[r2SCAN+rVV10] orthorhombic Cd4 Mg4 S4 Se3 Te1 [Imm2, orthorhombic] (remark: doubtful: it includes the strain energy of another functional's geometry): mixing energy relative to MgCdSSe and MgCdSTe in the Pmm2 structure = 6.173 meV atom⁻¹